Simulation summary

crystal & case & functional & remark & trap depth E$_{c}$ − E$_{t}$ (+1/−1) [eV] \\
\hline
fluorine substituting for oxygen in amorphous InGaZnO$_{4}$ with a low density of 4.75 g/cm³ & O site originally coordinated by three In atoms at 2.11, 2.14 and 2.26 Å & DD-PBE0 & a learned potential made the glass; not checked against measurements; one site in one model & 0.19 \\